With r²SCAN+rVV10, we obtain for MnSr2SbSe5 [Cmc2_1] a mean Bader basin volume V_Bader of Sr of 19.2 Å3, a mean Bader basin volume V_Bader of Mn of 13.6 Å3, a mean Bader basin volume V_Bader of Sb of 22.5 Å3 and a mean Bader basin volume V_Bader of Se of 33.0 Å3. Calculations on Ag4K2S3 [C2/m] with r2SCAN yield a mean Bader basin volume V_Bader of K of 21.0 Å3, a mean Bader basin volume V_Bader of Ag of 19.6 Å3 and a mean Bader basin volume V_Bader of S of 28.6 Å3.